Computed values

ωB97X-D3(BJ) predicts that the gas-phase silylation Pt(MeCp)(CH3)3 + SiHCl3 → Pt(SiCl3)(MeCp)(CH3)2 + CH4 has a Pt–C interatomic distance for the bond that reacts in the first reactant of 2.05 angstrom, a Mayer bond order of the reacting Pt-C bond in the first reactant of 0.95, a net charge on the Pt atom in reactant 1 by Hirshfeld partitioning of 0.49 e, a bond distance d(H–Si) (reactant 2, reacting bond) of 1.47 angstrom and a BO_Mayer(H–Si) of the reacting bond in reactant 2 of 0.94.